DFT results

amorphous SiO₂ surface with an OH density of 4.1 nm⁻², reaction O-H* + Co(iPr-amd)2 → O-Co(iPr-amd)* + HiPr-amd (Co(iPr-amd)2 = bis(N,N'-diisopropylacetamidinato)cobalt) at a full inhibitor layer of (dimethylamino)trimethylsilane (bound by SiMe3(NMe2) + H* → SiC3H9* + C2H7N; 2.8 per nm²), less one molecule per cell,, 1.45 nm² cell, gas at 10 Pa / transition-state theory on HSE06-D3(BJ)//r2SCAN+rVV10 (remark: not checked against measurements; one patch of a glass that a learned potential made; the slab has a lower form; with estimated vibrations) / Arrhenius activation energy of the reaction from the adsorbed state at 250 °C: 0.45 eV / log10 k_fwd (k_fwd in s⁻¹, adsorbed reactant) at 250 °C: 6.6 / log10(k_rev/s⁻¹) at 250 °C: 5.6 / Arrhenius-form activation energy for release of the gaseous product from the surface at 250 °C: 1.10 eV / 250 °C desorption rate constant of the gaseous product, as log10(k/s⁻¹): 8.6 / log10 of the reaction probability at 250 °C: -6.3
bare Cu(111) surface, reaction [C2H3O2]* + Ru(chd)(CO)3 → [C2H3O2]Ru(chd)(CO)2* + CO (Ru(chd)(CO)3 = tricarbonyl(1,3-cyclohexadiene)ruthenium) at a full inhibitor layer of acetic acid (bound by AcOH → C2H3O2* + ½ H2; 6.7 per nm²), 1.48 nm² cell, gas at 10 Pa / transition-state theory on r2SCAN+rVV10 (remark: not checked against measurements; an unconfirmed saddle; with estimated vibrations) / Arrhenius activation energy of the reaction from the adsorbed state at 250 °C: 2.14 eV / lg(A/s⁻¹) for the forward reaction of the adsorbed reactant, T = 250 °C: 14.1 / log10 k_fwd (k_fwd in s⁻¹, adsorbed reactant) at 250 °C: -6.6 / log10(k_rev/s⁻¹) at 250 °C: 6.3 / log10 of the reaction probability at 250 °C: -21.8
amorphous Si3N4 with 4.3 NH2 and 4.3 NH per nm², reaction N-H* + Rh(acac)3 → N-Rh(acac)2* + Hacac (Rh(acac)3 = tris(acetylacetonato)rhodium), 2.33 nm² cell, gas at 10 Pa / transition-state theory on r2SCAN+rVV10 (remark: this method missed its lab check on sticking probabilities; a lower path may exist; its edge-sharing tetrahedra may be unusually reactive; one patch of a glass that a learned potential made; the slab has a lower form) / Arrhenius activation energy of the reaction from the adsorbed state at 250 °C: 1.64 eV / lg(A/s⁻¹) for the forward reaction of the adsorbed reactant, T = 250 °C: 12.3 / log10 k_fwd (k_fwd in s⁻¹, adsorbed reactant) at 250 °C: -3.5 / log10(k_rev/s⁻¹) at 250 °C: 7.0 / log10 of the reaction probability at 250 °C: -13.4
bare W(110), reaction C6H5* + H2O → C6H6 + OH* at a full inhibitor layer of C6H6 (bound by C6H6 → C6H5* + ½ H2; 2.7 per nm²), 1.48 nm² cell, gas at 10 Pa / transition-state theory on r2SCAN+rVV10 (remark: this method missed its lab check on layers' densities and losses; includes a rearrangement of the surface) / Arrhenius activation energy of the reaction from the adsorbed state at 250 °C: 0.02 eV / lg(A/s⁻¹) for the forward reaction of the adsorbed reactant, T = 250 °C: 12.8 / log10 k_fwd (k_fwd in s⁻¹, adsorbed reactant) at 250 °C: 12.6
OH-terminated a-MoO₃ (4.1 OH/nm²) as a model for molybdenum native oxide, reaction Mo(C6H6)2 → C12H11Mo* + H* (by C-H scission, and then H2O leaves to the gas, taking the surface's OH with it), 1.46 nm² cell, gas at 10 Pa / transition-state theory on optB88-vdW//r2SCAN+rVV10 (remark: r2SCAN+rVV10 missed its lab check on sticking probabilities; a higher saddle may lie on the way; a lower path may exist; a structure isn't fully relaxed; its electronic state is in doubt; one patch of a glass that a learned potential made; other bonds change too; the path was followed in a higher electronic state) / Arrhenius activation energy of the reaction from the adsorbed state at 250 °C: 0.97 eV / log10 k_fwd (k_fwd in s⁻¹, adsorbed reactant) at 250 °C: 6.1 / log10(k_rev/s⁻¹) at 250 °C: 11.0 / log10 of the reaction probability at 250 °C: 0.0
amorphous HfO₂ surface with an OH density of 6.7 nm⁻², reaction O-H* + Hf(OiPr)4 → O-Hf(OiPr)3* + iPrOH (Hf(OiPr)4 = tetraisopropoxohafnium) at a full inhibitor layer of bis(dimethylamino)dimethylsilane (bound by SiMe2(NMe2)2 + H* → SiC4H12N* + C2H7N; 1.7 per nm²), 1.19 nm² cell, gas at 10 Pa / transition-state theory on rev-vdW-DF2//r2SCAN+rVV10 (remark: not checked against measurements; a surface atom is drawn up, over an unknown barrier; crowded by its periodic images; from a constrained structure, not a true saddle; one patch of a glass that a learned potential made; the top may be a constrained point on the way into the layer; with estimated vibrations) / Arrhenius activation energy of the reaction from the adsorbed state at 250 °C: 1.30 eV / log10 k_fwd (k_fwd in s⁻¹, adsorbed reactant) at 250 °C: -1.2
clean TiN(100), reaction [C3H4F3S]* + MoCl5 → Cl* + [C3H4F3S]MoCl4 at a full inhibitor layer of CF3C2H4SH (bound by CF3C2H4SH → C3H4SF3* + ½ H2; 5.6 per nm²), 1.78 nm² cell, gas at 10 Pa / transition-state theory on rev-vdW-DF2//r2SCAN+rVV10 (remark: not checked against measurements; from a constrained structure, not a true saddle; the top may be a constrained point on the way into the layer; with estimated vibrations) / Arrhenius activation energy of the reaction from the adsorbed state at 400 °C: 4.18 eV / log10 k_fwd (k_fwd in s⁻¹, adsorbed reactant) at 400 °C: -20.5 / log10 of the reaction probability at 400 °C: -36.3
bare Mo(110), reaction Ru(acac)2(CO)2 → Ru(acac)(CO)2* + acac* (Ru(acac)2(CO)2 = bis(acetylacetonato)dicarbonylruthenium), 1.54 nm² cell, gas at 10 Pa / transition-state theory on rev-vdW-DF2//r2SCAN+rVV10 (remark: this method missed its lab check on sticking probabilities; a higher saddle may lie on the way; a lower path may exist; a structure isn't fully relaxed; an unconfirmed saddle; the adsorbed molecule has a nearly broken bond; the saddle may be that of another motion; with estimated vibrations) / Arrhenius activation energy of the reaction from the adsorbed state at 250 °C: 0.08 eV / log10 k_fwd (k_fwd in s⁻¹, adsorbed reactant) at 250 °C: 11.1
bare (001) face of TiSi₂ in the C54 structure (Strukturbericht notation), reaction C5H7O2* + H2 → Hacac + H* at a full inhibitor layer of acetylacetone (enol) (bound by Hacac → C5H7O2* + H*; 2.6 per nm²), 1.57 nm² cell, gas at 10 Pa / transition-state theory on optB88-vdW//r2SCAN+rVV10 (remark: r2SCAN+rVV10 missed its lab check on layers' densities and losses; from a constrained structure, not a true saddle; the slab has a lower form; with estimated vibrations) / Arrhenius activation energy of the reaction from the adsorbed state at 250 °C: 1.02 eV / log10 k_fwd (k_fwd in s⁻¹, adsorbed reactant) at 250 °C: 1.0 / log10 of the reaction probability at 250 °C: -23.8
bare Ru(0001) surface, reaction Ru(tmm)(CO)3 → Ru(tmm)(CO)2* + CO* (Ru(tmm)(CO)3 = tricarbonyl(trimethylenemethane)ruthenium) at a full inhibitor layer of butyl(dimethylamino)dimethylsilane (bound by SiMe2(nBu)(NMe2) → SiC8H20N* + ½ H2; 1.9 per nm²), 1.57 nm² cell, gas at 10 Pa / transition-state theory on r2SCAN+rVV10 (remark: not checked against measurements; from a constrained structure, not a true saddle; the inhibitors move aside, over an unknown barrier; the rate leaves out the wait in a deeper state, so may be far too fast; the top may be a constrained point on the way into the layer; with estimated vibrations) / Arrhenius activation energy of the reaction from the adsorbed state at 250 °C: 0.28 eV / lg(A/s⁻¹) for the forward reaction of the adsorbed reactant, T = 250 °C: 12.1 / log10 k_fwd (k_fwd in s⁻¹, adsorbed reactant) at 250 °C: 9.4 / log10(k_rev/s⁻¹) at 250 °C: -22.3 / log10 of the reaction probability at 250 °C: -6.3
H–Si(110) (every top-layer Si singly H-terminated), reaction Ru(tmm)(CO)3 → Ru(tmm)(CO)2* + CO (Ru(tmm)(CO)3 = tricarbonyl(trimethylenemethane)ruthenium), 1.25 nm² cell, gas at 10 Pa / transition-state theory on ωB97M-V//r2SCAN+rVV10 (remark: r2SCAN+rVV10 missed its lab check on sticking probabilities) / Arrhenius activation energy of the reaction from the adsorbed state at 250 °C: 1.67 eV / log10 k_fwd (k_fwd in s⁻¹, adsorbed reactant) at 250 °C: -2.9 / log10(k_rev/s⁻¹) at 250 °C: 1.7 / log10 of the reaction probability at 250 °C: -16.5
bare Pt(111) surface, reaction [C4H9S]* + MoCl5 → Cl* + [C4H9S]MoCl4 at a full inhibitor layer of butanethiol (bound by BuSH → C4H9S* + ½ H2; 5.4 per nm²), less one molecule per cell,, 1.67 nm² cell, gas at 10 Pa / transition-state theory on optB88-vdW//r2SCAN+rVV10 (remark: not checked against measurements; a lower path may exist; from a constrained structure, not a true saddle; the products lie above the transition state; the top may be a constrained point on the way into the layer; with estimated vibrations) / Arrhenius activation energy of the reaction from the adsorbed state at 400 °C: 0.38 eV / log10 k_fwd (k_fwd in s⁻¹, adsorbed reactant) at 400 °C: 10.7 / log10 of the reaction probability at 400 °C: -3.8
MoOCl₄-reacted amorphous WO₃ (4.1 OH/nm², tungsten native-oxide model), i.e. after O-H* + MoOCl₄ → O-MoOCl₃* + HCl, reaction MoOCl3* + H2 → MoHOCl2* + HCl, 1.46 nm² cell, gas at 10 Pa / transition-state theory on ωB97M-V//r2SCAN+rVV10 (remark: not checked against measurements; one patch of a glass that a learned potential made; the precursor's own reaction is doubtful; the reference surface relaxed to a lower form) / Arrhenius activation energy of the reaction from the adsorbed state at 250 °C: 1.25 eV / log10 k_fwd (k_fwd in s⁻¹, adsorbed reactant) at 250 °C: -1.8 / log10(k_rev/s⁻¹) at 250 °C: 4.2 / Arrhenius-form activation energy for release of the gaseous product from the surface at 250 °C: 0.22 eV / 250 °C desorption rate constant of the gaseous product, as log10(k/s⁻¹): 12.3 / log10 of the reaction probability at 250 °C: -14.4
amorphous Al₂O₃ surface with an OH density of 7.2 nm⁻², reaction O-H* + MoO2(acac)2 → O-MoO2(acac)* + Hacac (MoO2(acac)2 = bis(acetylacetonato)dioxomolybdenum) at a full inhibitor layer of acetylacetone (enol) (bound by Hacac + OH* → C5H7O2* + H2O; 3.6 per nm²), less one molecule per cell,, 1.11 nm² cell, gas at 10 Pa / transition-state theory on ωB97M-V//r2SCAN+rVV10 (remark: not checked against measurements; crowded by its periodic images; from a constrained structure, not a true saddle; one patch of a glass that a learned potential made; the inhibitors move aside, over an unknown barrier; the slab has a lower form; the top may be a constrained point on the way into the layer; with estimated vibrations) / Arrhenius activation energy of the reaction from the adsorbed state at 250 °C: 1.06 eV / log10 k_fwd (k_fwd in s⁻¹, adsorbed reactant) at 250 °C: -0.2
Si₀.₅Ge₀.₅(100)(2×1) at 1 ML H coverage (one H on each dimer atom), reaction Si-H* + MoO2Cl2 → Si-(MoO2Cl2·H)*, 1.22 nm² cell, gas at 10 Pa / transition-state theory on HSE06-D3(BJ)//r2SCAN+rVV10 (remark: r2SCAN+rVV10 missed its lab check on sticking probabilities; one random arrangement of the alloy; with estimated vibrations) / Arrhenius activation energy of the reaction from the adsorbed state at 250 °C: 0.66 eV / log10 k_fwd (k_fwd in s⁻¹, adsorbed reactant) at 250 °C: 5.8 / log10(k_rev/s⁻¹) at 250 °C: 4.6 / log₁₀ of the forward reaction rate per surface site (s⁻¹) at 250 °C, back reaction ignored: -1.2